Simulation summary

When a surface Ir atom (bonded to 9 Ir, and to O of the adsorbate; 0.1 Å above the adsorbate-free surface's top heavy atom) beside reacted HCHO (split into CHO (on Ir) and H (on Ir)) on pristine Ir(111) (adsorption density 0.98 nm⁻²) is calculated with r²SCAN ΔSCF on r²SCAN+rVV10 geometries (remark: other products may be lower), the EB(Ir 4f7/2) (EF = 0, calibrated to one experimental line) is 60.64 eV, the XPS chemical shift of Ir 4f7/2 from the substrate component is -0.17 eV, the Ir 4f7/2 CLS in the initial-state approximation, relative to the substrate peak is -0.21 eV and the final-state (screening) contribution to the Ir 4f7/2 binding energy shift from the substrate line is 0.04 eV.